cubic magnesium nickel boride (MgNi<sub>3</sub>B) (Pm-3m) by r2SCAN meta-GGA => absorption of a small sphere in water (400 to 700 nm) 22 μm²/μm³, absorption of a small sphere in water (700 to 1350 nm) 5.2 μm²/μm³
tetragonal Ni-Pt-Cu compound NiPt<sub>3</sub>Cu<sub>12</sub> (P4/mmm) by r2SCAN meta-GGA => absorption of a small sphere in water (400 to 700 nm) 18 μm²/μm³, absorption of a small sphere in water (700 to 1350 nm) 4.3 μm²/μm³
tetragonal scandium hafnium aluminum carbide (ScHf<sub>2</sub>AlC) (P4/mmm) by r2SCAN meta-GGA => absorption of a small sphere in water (400 to 700 nm) 7.4 μm²/μm³, absorption of a small sphere in water (700 to 1350 nm) 3.6 μm²/μm³
monoclinic Ba-Ir-Ag compound Ba<sub>4</sub>IrAg<sub>2</sub> (C2/m) by r2SCAN meta-GGA => absorption of a small sphere in water (400 to 700 nm) 24 μm²/μm³, absorption of a small sphere in water (700 to 1350 nm) 8.3 μm²/μm³
orthorhombic Sc-Pt-Sn compound Sc<sub>3</sub>Pt<sub>4</sub>Sn<sub>4</sub> (Immm) by r2SCAN meta-GGA => absorption of a small sphere in water (400 to 700 nm) 13 μm²/μm³, absorption of a small sphere in water (700 to 1350 nm) 3.9 μm²/μm³
rhombohedral tungsten diboride (R-3m) by r2SCAN meta-GGA => absorption of a small sphere in water (400 to 700 nm) 15 μm²/μm³, absorption of a small sphere in water (700 to 1350 nm) 6.3 μm²/μm³
hexagonal InNb<sub>4</sub>GeC<sub>2</sub> (P-6m2) by r2SCAN meta-GGA => absorption of a small sphere in water (400 to 700 nm) 12 μm²/μm³, absorption of a small sphere in water (700 to 1350 nm) 5.7 μm²/μm³
tetragonal Gd-Tl compound GdTl (P4/mmm) by r2SCAN meta-GGA => absorption of a small sphere in water (400 to 700 nm) 15 μm²/μm³, absorption of a small sphere in water (700 to 1350 nm) 6.5 μm²/μm³
tetragonal Pd-Pt-Sn compound PdPt<sub>12</sub>Sn<sub>3</sub> (P4/mmm) by r2SCAN meta-GGA => absorption of a small sphere in water (400 to 700 nm) 12 μm²/μm³, absorption of a small sphere in water (700 to 1350 nm) 3.5 μm²/μm³
hexagonal lanthanum silver silicide (LaAgSi) (P6<sub>3</sub>mc) by r2SCAN meta-GGA => absorption of a small sphere in water (400 to 700 nm) 17 μm²/μm³, absorption of a small sphere in water (700 to 1350 nm) 4.5 μm²/μm³
orthorhombic Ca-Sn-Bi compound Ca<sub>2</sub>SnBi<sub>5</sub> (Cmmm) by r2SCAN+rVV10 => absorption of a small sphere in water (400 to 700 nm) 14 μm²/μm³, absorption of a small sphere in water (700 to 1350 nm) 2.3 μm²/μm³
Y2Pd3PtSi4 (P-4m2) by r2SCAN meta-GGA => absorption of a small sphere in water (400 to 700 nm) 22 μm²/μm³, absorption of a small sphere in water (700 to 1350 nm) 7.3 μm²/μm³